Si on the As site (SiAs) in Ta₄AuC₂As (P-6m2) (1 of 4 replaced) was studied in rev-vdW-DF2, where its density of states within about 0.4 eV of the Fermi level equals 0.377 states/eV per atom.
Within MVS, a (101)-oriented surface of Y₃Ru₂Ni (P4/mmm) (9.6 Å slab) is found to have a work function of 3.13 eV.
Within HSE06, a (100)-oriented surface of Mg₂PtAg₃O₆ (C2/m) (7.6 Å slab) is found to have a density of states within about 0.2 eV of the Fermi level of 0.279 states/eV per atom.
A (11-20)-oriented slab of gadolinium oxide (approximately 7 Å thick, with La on the outermost Gd sites) was studied in HISS, where its magnetic moment equals 1.40 μB/atom.
Within r2SCAN+rVV10, the (100) surface of Ti2RuCoSi2 (Pmn21) (5.7 Å film) is found to have a surface energy of 2.76 J/m2.
Within PBEsol, PbFCl-type BaFI is found to have a lattice constant a of 4.613 Å, a lattice constant c of 7.897 Å, a density of 5.598 g/cm³, a mean distance to the nearest neighbour of 2.969 Å and a shortest distance between two atoms of 2.675 Å. Experiment gives it a = 4.654, c = 7.962 Å (PbFCl type, single crystal, X-ray diffraction). Experiment gives BaFI (P4/nmm) a density of 5.45 g/cm³ (Eu-doped).
Ge substituting for Ga (site 1 of 2) in Sc3GaO6 (R-3) (1 in 4) was studied in PET-OMat-S (machine-learned potential), where its substitution energy equals 1.18 eV.
Se on the Al site (SeAl) in 2H delafossite copper aluminum oxide (1 of 8 replaced) was studied in HSE06, where its lattice constant a equals 2.934 Å, its lattice constant c equals 11.25 Å, its mean distance from the doped site to its 6 nearest neighbours equals 2.103 Å and its change in volume per atom equals 5.240 %.